We ran PET-MAD-S 1.6 (machine-learned potential) on Mg2Ir3Ta (P4/mmm) (at 5 GPa) and found that its volume is 15.0 Å³ per atom.